Calculated properties

According to r²SCAN molecular dynamics, one impact of a neutral 25 eV He atom on (100)-oriented Si slab with a 2×1 reconstruction and every dimer atom singly terminated by Br (θ = 0°, impact point 0.1 Å from the uppermost Si atom, impact parameter 0.77 Å to an Br at +2.1 Å and 0.10 Å to an Si at 0 Å relative to the top, Ts = 0 K, depth positive below the highest host atom, negative above) (remark: one trajectory, not a mean) has a kinetic energy of the slab (at 0.4 fs) of 0.00 eV, a kinetic energy of the slab (at 2.2 fs) of 0.00 eV, a kinetic energy of the slab (at 4.1 fs) of 0.00 eV, a kinetic energy of the slab (at 6.2 fs) of 0.06 eV, a kinetic energy of the slab (at 7.7 fs) of 0.32 eV and a kinetic energy of the slab (at 8.8 fs) of 0.72 eV.